We ran r2SCAN on ScAlNb2O8 [#21] (+3.6% biaxial strain in the (010) plane) (remark: doubtful) and found that its electron band mass is 0.54 m_e.

We ran PBEsol on HfZr2O6 [#164] and found that its electron band mass is 0.83 m_e.

We ran PBEsol on Ba3B2As4 [#19] and found that its electron band mass is 0.58 m_e.

We ran PBE on Ge3Si3N8 [#5] and found that its electron band mass is 0.34 m_e.

When Mg3NH3 [#221] is calculated with PBEsol, the electron band mass is 0.45 m_e.

We ran PBE on CsRbCd2F6 [#225] (-1% uniaxial strain along [111]) and found that its electron band mass is 0.42 m_e.

We ran PBEsol on nickel(II) titanate [#161] (remark: doubtful) and found that its electron band mass is 3.15 m_e.

When Mo2SSe2Te [#8] is calculated with r2SCAN+D3(BJ), the electron band mass is 0.62 m_e.